First-principles data

SevenNet-0 (machine-learned potential) run on LuScCu2O2SeS [Imm2] (remark: doubtful: the cell and its end members may not have kept one structure) finished: ΔE_mix vs. P4mm LuScCu2O2Se2 and P4mm LuScCu2O2S2 = 1.693 meV/atom